hybrid DFT (HSE06) predicts that Al6Ge5 in R-3c has a calculated largest energy gap near the Fermi level of 0.973 eV and a calculated occupied-unoccupied gap of 0.973 eV.
optB86b-vdW predicts that BeCd3Zn2Te6 in P1, #1 has a calculated largest energy gap near the Fermi level of 1.105 eV and a calculated occupied-unoccupied gap of 1.105 eV.
HISS gives a mercury dopant on an aluminum site in In2CrAlO6 in R3, #146 (sublattice concentration 1/4) (remark: doubtful: the run may have ended in a false, metastable or unconverged electronic or spin state) a calculated largest energy gap near the Fermi level of 3.117 eV and a calculated occupied-unoccupied gap of 0.000 eV.
DFT (r2SCAN) gives a beryllium dopant on a lead site in lead diselenide in I4/mcm, #140 (sublattice concentration 1/8) a calculated largest energy gap near the Fermi level of 0.212 eV and a calculated occupied-unoccupied gap of 0.212 eV.